{"formula": "reaction MoO2(CH3C(O)CHC(CH2)O)(acac)* → MoO2(acac)* + CH3C(O)CHC(CH2)O* on Mo(321)", "case": "acac: acetylacetonate", "xc": "rev-vdW-DF2", "remark": "the barrier may be far too high, as the path may not begin at the reactant's lowest pose; an earlier saddle may be higher", "length of the breaking Mo-C bond in the transition state [angstrom]": 2.91, "imaginary frequency of the transition state (magnitude, rigid slab) [cm-1]": 151, "Q_ads^TS (Bader, net) [e]": -4.42, "ΔE_ZPE‡ for the forward reaction [eV]": -0.04}